Computed values

crystal & system & functional & remark & energy of the molecule beside the bond before it reacts (relative to the free gas and the empty glass) [eV] \\
\hline
amorphous Si2N2O & reaction Si-N + H2 → Si-H + H-N of one molecule with one Si-N bond, at one 1.77 Å bond picked for a low transition state, with the attacked Si bonded to 4 N, and the leaving N to 3 Si at angles of 120° and 132° to the bond & PBE0-D3(BJ) on r²SCAN+rVV10 geometries & not checked against measurements; a learned potential made the glass & 0.46 \\
Si36O75H6 model of amorphous SiO2 with a 1:6 OH-to-Si ratio & reaction Si-OH + NH3 → Si-NH2 + H2O of one molecule with one Si-OH bond, one site selected for a low-lying product, d(Si–O) = 1.62 Å, ∠Si–O–H = 114°, attacked Si with 4 O neighbors, leaving O with 1 H and 1 Si & rev-vdW-DF2 on r²SCAN+rVV10 geometries & not checked against measurements; the glass is a bond-switching model; other bonds change too & -0.60 \\
organosilicate glass (SiCOH) with two methyl groups to three Si (modelled as Si27C18O45H54) & reaction Si-CH3 + HCl → Si-Cl + CH4 of one molecule with one Si-CH3 bond, at one 1.83 Å bond picked for a low transition state, with the attacked Si bonded to 3 O and 1 C, and the leaving C to 3 H and 1 Si at angles of 111°, 111° and 111° to the bond & r²SCAN on r²SCAN+rVV10 geometries & not checked against measurements; the glass is a bond-switching model & 0.02 \\
a-SiCN:H (21 at.% H, Si46N32C26H28) & reaction Si-H + NH3 → Si-NH2 + H2 of one molecule with one Si-H bond, one representative site: d(Si–H) = 1.48 Å, attacked Si neighbors 1 H + 1 N + 2 C, leaving H neighbors 1 Si & r²SCAN+rVV10 & not checked against measurements; the glass is a bond-switching model; this glass's gap and easiest reactions may be those of defects & -0.41 \\
hydrogenated amorphous silicon carbide (a-SiC:H, 42 at.% H, Si40C44H60 cell) & reaction Si-Si + NH3 → Si-NH2 + H-Si of one molecule with one Si-Si bond, at one 2.39 Å bond picked for a low product, with the attacked Si bonded to 1 H, 2 C and 1 Si, and the leaving Si to 2 C and 2 Si at angles of 95°, 115° and 130° to the bond & rev-vdW-DF2 on r²SCAN+rVV10 geometries & not checked against measurements; the glass is a bond-switching model; other bonds change too & -0.02 \\
phosphosilicate glass (PSG) with P:Si = 1:8 (Si32P4O74 model) & reaction P=O + NH3 → P(NH2)-OH of one molecule with one P=O bond, for a typical P=O bond of 1.46 Å, d(P–O) = 1.46, 1.55, 1.57, 1.57 Å at the attacked P, doubly bonded O coordinated to 1 P & r²SCAN+rVV10 & not checked against measurements; the glass is a bond-switching model; other bonds change too & -0.62 \\
SiCO glass without hydrogen (carbon content 9 at.%, represented by Si42C10O64) & reaction Si-C + H2O → Si-OH + H-C of one molecule with one Si-C bond, cleavage of one 2.05 Å bond chosen for a low-lying transition state, between an attacked Si bonded to 2 O and 2 C and a leaving C bonded to 4 Si at 100°, 101° and 113° to the cleaved bond & rev-vdW-DF2 on r²SCAN+rVV10 geometries & not checked against measurements; the glass is a bond-switching model & -0.39 \\
a-HfSiO4 & reaction Si-O + H2O → Si-OH + H-O of one molecule with one Si-O bond, at a 1.61 Å scissile bond chosen as representative, where the attacked silicon has 4 O ligands and the leaving oxygen binds 1 Si and 2 Hf at 96° and 159° to the bond & rev-vdW-DF2 on r²SCAN+rVV10 geometries & not checked against measurements; a learned potential made the glass; other bonds change too; the search is unsure in glasses with a metal & 0.19 \\
non-crystalline SiBCN with 8 atom % H (represented by Si28B24N54C8H10) & reaction B-C + H2 → B-H + H-C of one molecule with one B-C bond, for one typical 1.57 Å bond joining the target B (neighbors: 2 N, 1 C) to the leaving C (neighbors: 2 B, 2 Si, angles to this bond 108°, 113° and 114°) & PBE0-D3(BJ) on r²SCAN+rVV10 geometries & not checked against measurements; the glass is a bond-switching model; this glass's gap and easiest reactions may be those of defects & 0.28 \\
carbon-doped oxide (SiCOH) with one CH3 per Si (amorphous Si22C22O33H66 model) & reaction Si-O + H2 → Si-H + H-O of one molecule with one Si-O bond, for one 1.63 Å Si–O bond selected for low transition-state energy, attacked Si coordinated by 3 O and 1 C, leaving O by 2 Si, Si–O–Si angle 132° & rev-vdW-DF2 on r²SCAN+rVV10 geometries & not checked against measurements; the glass is a bond-switching model & -0.12 \\
amorphous SiOCN with 11% H (modelled as Si40O40N18C10H14) & reaction Si-O + H2O → Si-OH + H-O of one molecule with one Si-O bond, at one 1.66 Å bond picked as typical, with the attacked Si bonded to 2 O, 1 N and 1 C, and the leaving O to 2 Si at an angle of 120° to the bond & PBE0-D3(BJ) on r²SCAN+rVV10 geometries & not checked against measurements; the glass is a bond-switching model & -0.42 \\
hydrogenated silicon nitride glass (SiN:H, H atomic fraction 20%) represented by Si44N62H26 & reaction Si-H + H2S → Si-SH + H2 of one molecule with one Si-H bond, one typical site, r(Si–H) = 1.48 Å, CN of attacked Si = 2 H + 2 N, CN of leaving H = 1 Si & rev-vdW-DF2 on r²SCAN+rVV10 geometries & not checked against measurements; the glass is a bond-switching model; other bonds change too & 0.94 \\